First-principles data

The N–Be complex (N(B)–Be(B)) in hexagonal boron nitride (at the measured lattice, charge +1, atom: B with 3 N at 1.42 to 1.51 Å, 2.5 Å from the defect) was studied in HSE06 ΔSCF on r²SCAN geometries (remark: such values missed their lab check, which had only other elements), where its B 1s core-level shift relative to the perfect crystal equals 1.93 eV.
The S–B complex (S(C)–B(C)) in 4H-silicon carbide (4H polytype, charge -1, on the C site with 4 Si at 1.88 to 1.90 Å and the C site with 4 Si at 1.89 Å, atom: B with 4 Si at 1.87 to 1.92 Å, part of the defect) was studied in r²SCAN ΔSCF (remark: such values missed their lab check, which had only other elements), where its B 1s XPS chemical shift vs. B on the Si site (q = -1) equals -3.63 eV, its initial-state contribution to the B 1s core-level shift relative to substitutional B on the Si site in charge state -1 equals -3.39 eV and its final-state contribution to the B 1s core-level shift relative to B on the Si site in charge state -1 equals -0.24 eV.
A B atom (bonded to 3 Cl, and to O of the surface) of intact adsorbed BCl3 on aminated m-HfO2(001) with 3.8 bridging NH2/nm² and 3.8 bridging OH/nm² (adsorbate coverage of 0.95 per nm²) was studied in r²SCAN ΔSCF on r²SCAN+rVV10 geometries (remark: not checked against measurements; the surface is metastable, as it has a lower form), where its B 1s chemical shift referenced to the boron atom bonded to 3 Cl in the free BCl3 molecule equals -2.69 eV, its initial-state contribution to the B 1s core-level shift relative to B bonded to 3 Cl in gas-phase BCl3 equals -1.29 eV and its screening term in ΔEB(B 1s) relative to B bound to 3 Cl in BCl3(g) equals -1.40 eV.